Calculated properties

Formula  Symmetry  Case  Method  Remark  Result
perovskite CaTiO3:Sn (1 Sn_Ti per 8 f.u.)  -  stress-free, space group P1, pseudocubic axes a ≤ b ≤ c  r2SCAN+rVV10  not checked against measurements  cell parameter a 3.819 Å; lattice constant b 3.831 Å; c lattice parameter 3.834 Å; V_f.u. 56.07 Å³; mean angle subtended at a shared anion by adjacent octahedral cations 153.1 °; largest absolute difference between a cell angle and 90° 1.1 °
the gas-phase oxidative addition Rh(C2H4)(acac) + Si2H6 → Rh(C2H4)(SiH3)2(acac)  -  acac: acetylacetonate  ωB97X-D3(BJ)  the bond is only partly broken in the product  product-state d_Si–Si of the scissile bond after cleavage 2.73 Å; Si–Si Mayer bond order in the product (cleaved bond) 0.29; Rh-Si distance (shorter new bond in the product) 2.29 Å; Rh-Si Mayer bond order (shorter new bond in the product) 0.88; Rh-Si distance (longer new bond in the product) 2.30 Å; Rh-Si Mayer bond order (longer new bond in the product) 0.87
amorphous Al2O3 with 7.2 OH/nm²  -  reaction [C4H9O3P]H* + Mo(NtBu)2(NMe2)2 → [C4H9O3P]Mo(NtBu)2(NMe2)* + HNMe2 (Mo(NtBu)2(NMe2)2 = bis(tert-butylimido)bis(dimethylamido)molybdenum) at a full inhibitor layer of butylphosphonic acid (bound by BuPO3H2 + OH* → PC4H10O3* + H2O; 5.4 per nm²), less one molecule per cell,, simulation cell cross-section 1.11 nm²  ωB97M-V//r2SCAN+rVV10  not checked against measurements; a chelated product may be lower; one patch of a glass that a learned potential made; the reference layer relaxed to a lower form; the slab has a lower form  ΔE_rxn (separated reactants → adsorbed products) -1.76 eV; overall reaction energy, separated reactants to separated products -1.40 eV
loss of one H atom from adsorbed CH2NH to the Al/Ir-terminated IrAl(110) surface, leaving CH2N* and H*  -  -  rev-vdW-DF2  this method missed its lab check  transition-state energy relative to the adsorbed reactant 1.14 eV; energy of the activated complex relative to the reactant in the gas phase -0.52 eV
InGaZnO4 (amorphous, bare surface)  -  surface Zn atom (bonded to 3 O, and to S of the adsorbate; 1.5 Å below the adsorbate-free surface's top heavy atom; one of 2 alike) beside reacted EtSH (split into C2H5S (on Zn) and H (on O)), surface coverage 0.86 nm⁻²  PBEsol ΔSCF on r2SCAN+rVV10 geometries  its lab check passed, but had no case like this; one small patch, and a learned potential made the glass; its calibration, in a metal, may not carry over; other products may be lower  zinc 2p3/2 ionisation energy referred to the adsorbate-free surface's vacuum level after calibration against a single measured line 1027.18 eV
C  Fd-3m  F on C's site, charge +2, 1 unpaired electron, no free-carrier scattering, 1e20 defects/cm³  PBEsol (partly with r2SCAN force constants) + T-matrix and Boltzmann transport  the same calculation in r2SCAN missed its lab check on dopants that give free carriers; leaves out scattering by the defect's spin or reorientation; from a small supercell, whose images affect the defect strongly; rough, as a distortion around the defect is nearly unstable; rough, as it relaxed to another structure than r2SCAN's; that move may be an artifact of one k-point  drop in κ_lat at T = 300 K 73 %; excess thermal resistivity at 300 K 1.2 m K/kW
H-terminated Si(110)  -  band of the Si-H stretch of SiH bonded to Ge and two Si (one mode per cell) at the reacting site after the step H* + H* → H2(g) (at two bonded surface atoms (Si-H and Ge-H)), supercell cross-section 1.3 nm²  DFT-PBEsol  the product may have lower forms  harmonic frequency ω 2065 cm-1
non-crystalline In–Ga–Zn oxide with [In]:[Ga]:[Zn] = 5:1:6  -  O atom (bonded to 3 In; 3.79 Å from the defect) at an O vacancy (charge +2; the missing O was bonded to 4 In; nearest metals In at 1.8 Å, In at 2.2 Å, In at 2.2 Å, In at 2.8 Å and In at 3.6 Å)  LAK on r2SCAN geometries  such values missed their lab check; a learned potential made the glass; includes a lasting rearrangement of the glass  C_Q(¹⁷O) 3.78 MHz
a-SiO2 surface, F surface density 4.1 nm⁻²  -  ligand transfer F* + Si(CH3)4 → CH3* + SiF(CH3)3, which hands CH3 to a top Si atom (originally bonded to 3 O and 1 F), 1.45 nm^2 surface supercell  ωB97M-V//r2SCAN+rVV10  not checked against measurements; one patch of a glass that a learned potential made  reactant adsorption energy before reaction (negative means binding) -0.52 eV; overall reaction energy, separated reactants to separated products -0.25 eV; energy change from the separated reactants to the products as adsorbed, desorption not included -0.64 eV; desorption energy (E_des) of the gas-phase product 0.39 eV
gas-phase reaction BH2(NH2) → BH + NH3  -  -  PBE0-D3(BJ)  not checked against measurements  reaction enthalpy at 298 K 513.0 kJ/mol; ΔrS(298 K, 1 bar) 136 J/(mol K)
Ti(CH3CH(CH2)CH3)F3* → Ti(CH3C(CH2)CH3)F3* + H* on the Al-terminated Al3Ti(110) surface  -  -  optB88-vdW//rev-vdW-DF2  this method puts whole depositions too far uphill  reaction energy relative to isolated adsorbed species, without coadsorbate interactions 0.48 eV
reaction TiCl4* + SiCl3* → TiCl3* + SiCl4* on Si-terminated C49-TiSi2(021) (axes a < c < b)  -  -  r2SCAN+rVV10//rev-vdW-DF2  this method puts whole depositions too far uphill; the surface itself rearranges  reaction energy relative to isolated adsorbed species, without coadsorbate interactions -0.26 eV
gas-phase dissociative electron attachment e⁻ + PMe2(OtBu) → PMe2 + OtBu⁻  -  -  B2GP-PLYP-D3(BJ)//ωB97X-D3(BJ)  not checked against measurements  minimum energy thermochemically required for the reaction at 0 K 1.84 eV
reaction Ti(CH3CH(CH3)O)4* + H* → Ti(CH3CH(CH3)O)3* + CH3CH(CH3)OH* on Al-terminated γ-TiAl(110)  -  -  rev-vdW-DF2  this method puts whole depositions too far uphill  reaction energy relative to isolated adsorbed species, without coadsorbate interactions 1.42 eV
β-Si3N4  -  Mg-on-Si substitution, q = -2, point group Cs  DFT-r2SCAN  -  mean separation of the defect's magnesium atom from 4 neighbouring nitrogen atoms 1.940 Å; total spin moment m_spin 0 μ_B
surface reaction CHCCCH2CHC_ads → CHCCCHCHC_ads + H_ads on single-crystal Rh(211)  -  -  RPBE//rev-vdW-DF2  -  transition-state energy relative to the adsorbed reactant 1.13 eV
the gas-phase dissociative electron attachment e⁻ + GeMe4 → GeMe3 + CH3⁻  -  -  PBE0-D3(BJ)//ωB97X-D3(BJ)  not checked against measurements  minimum energy thermochemically required for the reaction at 0 K 3.42 eV
Cu2O(100) with 5.6 bridging OH per nm² (a model of copper's native oxide), carrying the product of O-H* + RuO4 → O-RuO3(OH)*  -  reaction RuO3(OH)* + H2 → (RuO3(OH)·H2)* (with its H-H bond parted), 1.43 nm² slab cell, gas phase at 10 Pa  transition-state theory on r2SCAN+rVV10  not checked against measurements; the precursor's own reaction is doubtful  log₁₀ of the net reaction rate per surface site (s⁻¹) at 150 °C, side reactions ignored -4.0; log₁₀ of the net reaction rate per surface site (s⁻¹) at 250 °C, side reactions ignored -2.7; log₁₀ of the net reaction rate per surface site (s⁻¹) at 350 °C, side reactions ignored -1.8; log₁₀ of the net reaction rate per surface site (s⁻¹) at 450 °C, side reactions ignored -1.2
gaseous GeMe3(NMe2)  -  name: (dimethylamino)trimethylgermane  ωB97M-V//ωB97X-D3(BJ)  -  ΔE_relax (cation, neutral geometry → cation geometry) -0.61 eV
β-ZrF4 (100) surface  -  ligand transfer F* + SiCl2(CH3)2 → Cl* + SiFCl(CH3)2, which hands Cl to a top Zr atom (originally bonded to 6 F), 1.54 nm^2 surface supercell  transition-state theory on r2SCAN+rVV10  this method missed its lab check on barriers  log10 of the pseudo-first-order rate constant in s⁻¹ per free site, from the gas at 1 Torr and 150 °C -3.0; log10 of the pseudo-first-order rate constant in s⁻¹ per free site, from the gas at 1 Torr and 250 °C -2.5; log10 of the pseudo-first-order rate constant in s⁻¹ per free site, from the gas at 1 Torr and 350 °C -2.1; base-10 logarithm of the forward rate constant in s⁻¹ at 150 °C, with the adsorbed state as the initial state -0.4; base-10 logarithm of the forward rate constant in s⁻¹ at 250 °C, with the adsorbed state as the initial state 2.0; base-10 logarithm of the forward rate constant in s⁻¹ at 350 °C, with the adsorbed state as the initial state 3.6
a-Si:H (10% H, H12Si108 cell)  -  reaction Si-H + HF → Si-F + H2 of one molecule with one Si-H bond, at one 1.5 Å bond picked for a low product, with the attacked Si bonded to 1 H and 3 Si, and the leaving H to 1 Si, at the transition state  r2SCAN+rVV10  a learned potential made the glass  partial charge of the attacked silicon from Bader analysis 0.53 e; q_Bader(leaving H) -0.50 e; net atomic charge of the molecule's F from Bader analysis -0.77 e; AIM charge on the hydrogen atom being transferred 0.46 e
NiRhP  P-62m  DFT-r2SCAN optimised crystal structure  LAK + Boltzmann transport with a constant relaxation time  the same calculation in r2SCAN missed its lab check on Hall coefficients for a constant mean free path; the mean Hall coefficient's sign depends on the scattering that is assumed  weak-field ordinary Hall coefficient at 295 K with the magnetic field along the a axis 1.53 ×10⁻¹⁰ m³/C; 295 K low-field ordinary Hall coefficient (B along c, electrons negative, holes positive) -3.11 ×10⁻¹⁰ m³/C; direction-averaged ordinary low-field Hall coefficient R_H at 295 K (negative for electrons) -0.021 ×10⁻¹⁰ m³/C
WC-type MoP  -  -  r2SCAN + spin-orbit coupling  not checked against measurements  total Fermi surface area, summed over both spins 26.9 Å⁻²; mean Fermi velocity v_F 7.04 ×10⁵ m/s; N(E_F) 0.371 states/(eV atom)
wet-etch step in which aqueous F⁻ together with NH4⁺ breaks the Si-O bond of Si(OH)2F-OSi(OH)3 (cluster model for SiO2)  -  3 extra explicit H2O, [preassociated etchant] = 1 M, associative mechanism  ωB97M-V/SMD//B3LYP-D4  this method missed its lab check  free energy of activation ΔG_act (25 °C, max. rise from reactants or any prior minimum) 59.3 kJ/mol; log10 k (Eyring, per bond, k in s⁻¹, 25 °C, 1 M preassociated etchant) 2.4
(111) facet of CdF2  -  reaction Cd(hfac)* + F* + Hhfac(g) → Cd(hfac)2* + HF(g) at a top Cd atom (originally bonded to 7 F), 1.50 nm^2 surface supercell  RPBE//r2SCAN+rVV10  not checked against measurements  reaction energy of ligand uptake 1.65 eV
gaseous Al(O)Me⁺  -  doublet, cation of: methyloxoaluminium  ωB97X-D3(BJ)  -  Hirshfeld charge of the aluminum atom 1.08 e; Hirshfeld charge of the oxygen atom -0.16 e; Hirshfeld partial charge on the methyl (Me) ligand 0.09 e; Hirshfeld spin density on Al 0.08; Hirshfeld spin density on O 0.93; integrated Hirshfeld spin density on the methyl group -0.01
bare Ru(0001)  -  MoF6 adsorbed, 1.01 nm² cell  rev-vdW-DF2//r2SCAN+rVV10  this method missed its lab check on desorption  non-dissociative adsorption energy (negative if bound) -1.50 eV
wurtzite GaN with Mg on 16.7% of the cation sites and Zr on 16.7% of the cation sites  -  (0001) film at 0% biaxial strain, one quasi-random Ga32Mg8Zr8N48 cell, single domain  r2SCAN+rVV10  not checked against measurements  elastic modulus C11 282 GPa; elastic modulus C12 133 GPa; elastic modulus C13 112 GPa; elastic modulus C33 245 GPa; elastic modulus C44 77 GPa
Co  P63/mmc  Ag on Co's site at the basal ⟨a⟩ edge dislocation, Burgers vector 1/3⟨11-20⟩, line along ⟨1-100⟩, glide plane (0001), one defect per 8.7 Å of line  RPBE  -  d_NN(Ag) in the bulk 2.59 Å; Lowdin charge of Ag, bulk 0.34 e; Hirshfeld-projected atomic moment of silver at a bulk site, away from the dislocation 0.04 μ_B
reaction Mo((CH3)3CN)2(N(CH3)2)2(g) + NH3(g) → Mo(s) + 5 HCN(g) + 7 CH4(g)  -  -  rev-vdW-DF2  this method missed its lab check, putting depositions too far uphill  ΔE_rxn (electronic) 5.53 eV; ΔG at 200 °C with each gas at 1 bar -2.44 eV; ΔG at 300 °C with each gas at 1 bar -3.90 eV; ΔG at 400 °C with each gas at 1 bar -5.36 eV
the reaction CH3NH* → CH2NH* + H* on Si-terminated TaSi2(10-12)  -  -  rev-vdW-DF2  this method missed its lab check  transition-state energy relative to the adsorbed reactant 1.58 eV
a-SiBCN containing 8 at.% H (Si28B24N54C8H10 cell)  -  one Ne atom, at the bottleneck in one glass model, encircled by 6 Si, 3 B, 2 C and 7 N atoms, centred 1.53 Å from the closest atom of the undistorted host, tightest contact 1.89 Å from guest Ne to host H  transition-state theory on r2SCAN+rVV10  not checked against measurements; the glass is a bond-switching model; uncertain by an order of magnitude or more; a real film may be far more permeable  log₁₀ gas permeability in mol·m/(m²·s·Pa), that cell, dilute limit, 25 °C -20.6; log₁₀ gas permeability in mol·m/(m²·s·Pa), that cell, dilute limit, 200 °C -18.1; log₁₀ gas permeability in mol·m/(m²·s·Pa), that cell, dilute limit, 400 °C -16.7